compound, system, theory, remark, result
RuCp2 adsorbed on Ru(0001) precovered with 7.5 CO per nm², 1.59 nm² cell, rev-vdW-DF2, -, shortest bond from adsorbate C to surface Ru 2.33 Å; longest Ru-C bond length within the adsorbate 2.21 Å; longest C-C bond length within the adsorbate 1.47 Å
adsorbate cyclo[CH₂CH₂CH₂CHCHCH] on a RuAl(110) slab with Al and Ru both in the terminating layer, -, rev-vdW-DF2, -, shortest bond from adsorbate C to surface Ru 2.12 Å; shortest bond from adsorbate H to surface Ru 1.94 Å; longest C-C bond length within the adsorbate 1.54 Å; C-H bond length within the adsorbate 1.16 Å
TMGa on the bare RuO₂(110) surface, "coverage 0.85 × 10¹⁴ cm⁻², molecular state", rev-vdW-DF2, "at best metastable, as a reacted form is lower in r2SCAN+rVV10", shortest bond from adsorbate C to surface Ru 2.37 Å